bare TiN(100) surface versus an amorphous Al2O3 surface with 7.2 OH per nm², initial uptake of bis(cyclopentadienyl)dihydridomolybdenum after the inhibitor (dimethylamino)trimethylsilane (100 Pa; a layer with a one-molecule gap in each cell wherever it stays), precursor supplied at 10 Pa by transition-state theory on optB88-vdW//r2SCAN+rVV10 (no better than guessing on published processes) (remark: r2SCAN+rVV10 missed its lab check on sticking probabilities; first steps on ideal surfaces, not a film's selectivity; one patch of a glass that a learned potential made; the slab has a lower form; this approach missed its lab check on selectivity) -> base-10 logarithm of the TiN(100)-to-Al2O3 uptake rate ratio at 150 °C 17.2